1. MnAlCrO4 [Imma]: r²SCAN+U rms displacement u_rms of Mn along [100] at T = 298 K 0.069 Å, square root of the b-axis mean-square displacement of Mn at 298 K 0.069 Å, 298 K rms displacement ⟨u_c²⟩^(1/2) of manganese atoms 0.069 Å, rms displacement u_rms of Al along [100] at T = 298 K 0.058 Å, square root of the b-axis mean-square displacement of Al at 298 K 0.064 Å, 298 K rms displacement ⟨u_c²⟩^(1/2) of aluminum atoms 0.061 Å
2. Ba3Bi(BO3)3 [R-3, rhombohedral]: r2SCAN 298 K rms displacement ⟨u_c²⟩^(1/2) of oxygen atoms 0.111 Å, rms displacement of O perpendicular to c at 298 K 0.128 Å